Calculated properties

r²SCAN run on InFeNAs (R3m) finished: lattice constant c = 45.60 Å